We ran HSE06 ΔSCF on r²SCAN+rVV10 geometries on a Cl atom (in AlCl2; bonded to Al) of reacted AlCl3 (split into AlCl2 (on Hf and O) and Cl (on Hf)) on clean m-HfO2(001) (coverage 0.95 per nm²) (remark: its lab check passed, but had no case like this; the surface is metastable, as it has a lower form; other products may be lower) and found that its Cl 2p3/2 binding energy (referenced to the vacuum level of the adsorbate-free surface, calibrated to one measured line) is 203.98 eV.
We ran r²SCAN ΔSCF on r²SCAN+rVV10 geometries on a Cl atom (bonded to Si) of intact adsorbed SiHCl3 on clean m-ZrO2(-111) (coverage 0.75 per nm²) (remark: its lab check passed, but had no case like this; at best metastable, as a reacted form is lower) and found that its Cl 2p3/2 binding energy (referenced to the vacuum level of the adsorbate-free surface, calibrated to one measured line) is 204.13 eV.